clean (001) face of HfO₂ in the monoclinic phase, C atom (bonded to H and 2 C) of intact adsorbed hexafluoroacetylacetone (enol), 0.95 nm⁻² coverage by HSE06 ΔSCF on r2SCAN+rVV10 geometries (remark: its lab check passed, but had no case like this; the surface is metastable, as it has a lower form; at best metastable, as a reacted form is lower; a bond of the surface opens) → binding energy Eb of the carbon 1s level with respect to the vacuum level of the surface without adsorbates (calibrated to one measured line) 290.48 eV
α-cristobalite SiO2(101) with 4.9 single silanols per nm², C atom (in C4H10AlO3; bonded to 2 H, C and Al) of the adsorbed product of the step O-AlEt2* + O3 → O-AlEt(OOOEt)* (earlier: AlEt3 monomer binds at O-H and loses Et as C2H6), coverage 0.61 per nm² by r2SCAN ΔSCF on r2SCAN+rVV10 geometries (remark: its lab check passed, but had no case like this; the product may have lower forms) → binding energy Eb of the carbon 1s level with respect to the vacuum level of the surface without adsorbates (calibrated to one measured line) 288.94 eV
hydroxylated α-Al2O3(0001), with 15.3 bridging OH per nm², C atom (in C4H10AlO4; bonded to 3 H and O) of the adsorbed product of the step O-AlMe(OiPr)* + O3 → O-Al(OiPr)(OOOMe)* (earlier: AlMe2(OiPr) monomer binds at O-H and loses Me as CH4), coverage 0.73 per nm² by HSE06 ΔSCF on r2SCAN+rVV10 geometries (remark: its lab check passed, but had no case like this; the product may have lower forms) → binding energy Eb of the carbon 1s level with respect to the vacuum level of the surface without adsorbates (calibrated to one measured line) 291.01 eV